Computed values

HSE06 hybrid DFT run on ordered Sn0.4375Ge0.125Si0.4375 (P2, monoclinic), neutral tin vacancy (site 1 of 5), relative to the pure elements, supercell of 32 atoms (remark: doubtful: it includes the strain energy of another functional's geometry) finished: formation energy = 2.4 eV
HSE06 hybrid DFT run on LiBa3Nb2O9 (P-3m1), neutral Ba vacancy (site 1 of 2), 45-atom cell, from the pure elements (remark: doubtful: it includes the strain energy of another functional's geometry) finished: formation energy = 11.1 eV
HSE06 hybrid DFT run on Ta2V3Ni (R-3m, rhombohedral), neutral nickel vacancy, relative to the pure elements, supercell of 24 atoms (remark: doubtful: it includes the strain energy of another functional's geometry) finished: formation energy = 3.1 eV
PET-OMAD-S (machine-learned potential) run on TaV5C6 (C2/m, monoclinic), neutral carbon vacancy (site 2 of 2), relative to the pure elements, supercell of 36 atoms finished: formation energy = -0.5 eV
HSE06 hybrid DFT run on Hf2PdNiSi4 (Pm, monoclinic), neutral nickel-on-palladium antisite defect, relative to the pure elements, supercell of 32 atoms (remark: doubtful: it includes the strain energy of another functional's geometry) finished: formation energy = 0.4 eV
OFR2 run on Nb3W (R-3m, rhombohedral), neutral tungsten-on-niobium antisite defect, Nb-rich case, periodic cell with 32 atoms (remark: doubtful: it includes the strain energy of another functional's geometry) finished: formation energy = 0.0 eV
r2SCAN meta-GGA run on MgZn5S5Te (P3m1, trigonal), neutral sulfur vacancy (site 1 of 5), relative to the pure elements, supercell of 48 atoms finished: formation energy = 4.3 eV
DFT (PBEsol) run on Co3Ga2Ge (Cmmm), neutral Co vacancy (next to 6 Co, 4 Ga and 4 Ge), 24-atom cell, from the pure elements finished: formation energy = 0.3 eV